## Mg<sub>2</sub>SiGeO<sub>6</sub> (Cm)
LDA results
calculated band gap: 3.5 eV

## Al5BN6 (R3), +0.5% biaxial strain in the (0001) plane
PBE0@PBE results
calculated band gap: 6.3 eV

## TlInBi<sub>2</sub>F<sub>8</sub> (Cm)
PBE results
calculated band gap: 3.3 eV

## Pb<sub>4</sub>SSe<sub>2</sub>Te (Pm)
vdW-DF-cx results
calculated band gap: 0.3 eV

## CdZn<sub>2</sub>O<sub>3</sub> (I-4m2)
HSE06@PBE results
calculated band gap: 1.6 eV

## ordered PtGe<sub>0.5</sub>Si<sub>0.5</sub> (P2<sub>1</sub>/m)
LDA results
calculated band gap: 0.0 eV

## eta2-AlCu, (100) in-plane biaxial strain of -1.2%
PBE results
calculated band gap: 0.0 eV
lab value: unstrained AlCu (C2/m): band gap 0 eV (metallic, no gap)

## GaP, free-standing 2D crystal
HSE06 results
calculated band gap: 2.2 eV

## ordered Ge<sub>0.25</sub>Si<sub>0.75</sub> (R3m), (0001) in-plane biaxial strain of +1.5%
GW (G0W0@PBE) results
calculated band gap: 1.0 eV

## Ba<sub>3</sub>Ti<sub>2</sub>SnO<sub>9</sub> (Amm2), +2.4% uniaxial deformation along [001]
r²SCAN+rVV10 results
calculated band gap: 2.8 eV

## ordered Si<sub>0.5</sub>Ge<sub>0.5</sub> (Ama2), +0.8% uniaxial deformation along [100]
PBE0 results
calculated band gap: 1.6 eV
lab value: Si0.5Ge0.5 (alloy, amorphous): optical gap 1.45 eV (film, hydrogenated a-Si,Ge:H, about 50 at.% Ge, glow discharge, Tauc plot)

## 2H-WSe<sub>2</sub>
rVV10 results
calculated band gap: 0.9 eV
lab value: band gap 1.2 eV (2H, bulk, indirect)

## Hf<sub>5</sub>TiN<sub>6</sub> (P4/mmm), uniaxially strained by +2% along [100], zero transverse strain
PBE results
calculated band gap: 0.0 eV

## RbAgI<sub>2</sub> (P-3m1), P = 4 GPa
HSE06 results
calculated band gap: 3.6 eV

## HfZrVN3 (P-3m1), P-3m1 order with 0% unlike pairs
MS2 results
calculated band gap: 0.0 eV

## ordered InP<sub>0.5</sub>As<sub>0.5</sub> (P-4m2), P = 1 GPa
GW (G0W0@PBE) results
calculated band gap: 0.7 eV